{"formula": "Hg₃Sr", "sg": "P6₃/mmc", "xc": "r2SCAN meta-GGA", "net moment [μB per atom]": 0.00}
{"formula": "hexagonal Nb₅Ge₃", "xc": "r2SCAN+rVV10", "net moment [μB per atom]": 0.00}
{"formula": "KMgBO3", "sg": "P213", "xc": "r2SCANh", "net moment [μB per atom]": 0.00}
{"formula": "CuTmO₂", "sg": "R-3m", "xc": "HSE06 hybrid DFT", "remark": "4f moments left out", "net moment [μB per atom]": 0.00}
{"formula": "Sc₃Ge₂S", "sg": "Immm", "xc": "r2SCAN meta-GGA", "net moment [μB per atom]": 0.00}
{"formula": "VSe5", "sg": "Cmcm", "xc": "r2SCAN+rVV10", "net moment [μB per atom]": 0.00}
{"formula": "CdSb₂", "sg": "P-3m1", "xc": "r2SCAN+D4", "net moment [μB per atom]": 0.00}
{"formula": "Er2Ni2In", "sg": "P4/mbm", "xc": "r2SCAN meta-GGA", "remark": "4f moments left out", "net moment [μB per atom]": 0.00}
{"formula": "BaSrGa4", "sg": "P6/mmm", "xc": "r2SCAN meta-GGA", "net moment [μB per atom]": 0.00}
{"formula": "BiTl₃Na₂", "sg": "C2/m", "xc": "r2SCAN+rVV10", "net moment [μB per atom]": 0.00}
{"formula": "Al₂CuAgTe₄", "sg": "I-4", "xc": "r2SCAN meta-GGA", "net moment [μB per atom]": 0.00}
{"formula": "Pb3As2", "sg": "R-3m", "xc": "r2SCAN+rVV10", "net moment [μB per atom]": 0.00}
{"formula": "BeCu₂SiTe₄", "sg": "I-42m", "xc": "HSEsol", "net moment [μB per atom]": 0.00}
{"formula": "CeGeO₄", "sg": "I4₁/amd", "xc": "r2SCAN meta-GGA", "net moment [μB per atom]": 0.00}
{"formula": "Tl2Cu2SnS4", "sg": "Ibam", "xc": "r2SCAN+rVV10", "net moment [μB per atom]": 0.00}
{"formula": "VMnO₄", "sg": "Imma", "xc": "HSE06 hybrid DFT", "net moment [μB per atom]": 0.00}